LiBa15Sn8Te24 (P1, #1) was studied in HSEsol (remark: the magnetic order is undecided), where its maximum local magnetic moment equals 0.15 Bohr magnetons and its saturation magnetic polarisation J_s equals 0.01 T.
Within r²SCAN, Lu3CoC4(001) surface (Immm, #71) is found to have a workfunction of 2.58 eV.
Within HSE06, K3BS3 (P21/c, #14) is found to have a calculated band gap E_g of 3.73 eV.
A Te-site vacancy in CdInSbTe (R3m, #160) was studied in the study of a defect (r2SCAN+rVV10, against HSE06's band edges), where its formation energy of the defect with the Fermi level at mid-gap, under growth conditions that favour it equals 1.47 eV.
NaLi15Ta16O48 (P-1, #2) was studied in r2SCANh, where its cell volume per atom equals 11.2 Å³/atom.
Pt2HfSi (Pnma, #62) was studied in r²SCAN, where its shear modulus equals 71 GPa and its Young's modulus (Y) equals 192 GPa.
Within the study of doping limits (r2SCAN+rVV10, against HSE06's band edges), kesterite Ag2ZnGeS4 is found to have an n-type Fermi-level pinning position below the conduction band edge of 0.638 eV and a p-type doping limit above the VBM of 0.26 eV.
Within HSE06, BaGe4O9 (P321, #150) is found to have a calculated band gap E_g of 5.27 eV.
Within HSE06, NaCa3VN4 (P-1) is found to have a calculated direct gap E_g^dir of 2.97 eV.
Li3Ba3In (Cmcm) was studied in r²SCAN, where its E_f equals -0.17 eV per atom.
CaHfS3 (Pnma, #62) was studied in r2SCAN+rVV10, where its E_f equals -2.06 eV per atom.
Within r²SCAN, Mg15MoSi16O48(11-1) surface (Cm, #8) is found to have a surface energy of 0.79 J/m².
HfZrCoAs(012) surface (P21/m, #11) was studied in r²SCAN, where its surface energy equals 1.53 J/m².
Within a fit to the RPA's screening (on r2SCAN's bands), ordered In0.5Ga0.5N (Pmc21, #26) is found to have a range-separation parameter of 1.37 Å⁻¹.
TbCd3 (P63/mmc, #194) was studied in r²SCAN, where its incompressibility equals 64 GPa.
Within r²SCAN, a neutral O-site vacancy in SrGe4O9 (P321, #150) is found to have a net magnetic moment of the vacancy supercell relative to the pristine supercell of 0.00 Bohr magnetons.